First-principles data

amorphous InGaZnO4 of low density (5.53 g/cm³), O atom (bonded to 2 Ga and 1 Zn at 1.82 to 1.94 Å), defect-free, quenched sample 1 by DFT (r2SCAN) (remark: such values missed their lab check; a learned potential made the glass) -> ¹⁷O quadrupolar coupling constant C_Q 4.74 MHz, η (EFG) 0.25